{"formula": "isolated slab with 6 metal-atom layers built from bulk P42/nmc HfO2 in the (101) orientation", "case": "indexed on a 3.6 × 3.6 × 5.2 Å cell, bare, doped with 2 Al for Hf and 1 O vacancy per 45 Å² cell, dopants in the outermost cation layer", "xc": "PBEsol on r²SCAN+rVV10 geometries", "remark": "not checked against measurements; the doped film is only metastable", "dopant solution energy with corundum Al2O3 and monoclinic HfO2 as reservoirs [eV per Al]": 0.477, "change in E_vac(dopant side) − E_vac(far side) due to doping [eV]": 0.11}